DFT results

alpha-SnCN2H5I3 (#38) (+1.5% uniaxial strain along [010]) was studied in SevenNet-l3i5 (machine-learned potential), where its ΔE vs. the undeformed cell equals 0.114 meV atom⁻¹ and its uniaxial stress (tension positive) equals 0.118 GPa.

Within HSE06@PBE, SnPtS4 (P3m1) (remark: doubtful: the k-points may have missed a band edge, or a crossing of bands) is found to have a theoretical lowest direct band-gap energy E_dir of 2.110 eV.

A free-standing 2D crystal of ordered Hf0.5Zr0.5NI was studied in PET-OMat-S (machine-learned potential) (remark: without LO-TO splitting), where its highest optical phonon frequency at Γ equals 639 cm⁻¹.

Within PBEsol, Ga2AlN3 (#156) is found to have an atomic volume of 11.4 A^3/atom.

YGa2AlN4 (#6) was studied in HSE06@PBE, where its theoretical lowest direct band-gap energy E_dir equals 3.030 eV.

Within optB86b-vdW, Fe3CoPt3Ni5 (Pmm2) is found to have an enthalpy of formation of -0.13 eV per atom.

TaWCo3Cu (R3m) was studied in MACE-MPA-0 (machine-learned potential), where its lowest optical phonon frequency at Γ (imaginary shown as negative) equals 19.78 cm⁻¹.

ordered Hf0.25Zr0.75Se2 (#121) was studied in PBE, where its hole conductivity effective mass (directional harmonic mean) equals 0.324 m_0.